Calculations on orthorhombic Pd8Ga2Ge (Immm, orthorhombic) with PET-OMAD-S (machine-learned potential) yield a shear modulus (VRH average) of 46.69 GPa, a Young's modulus (Voigt–Reuss–Hill average) of 127.9 GPa, an isotropic Poisson ratio (VRH) of 0.370, a polycrystalline longitudinal sound velocity of 4.553 km/s, a transverse sound velocity vt of the polycrystalline aggregate of 2.068 km/s and an elastic-constant Debye temperature TD of 283.3 K.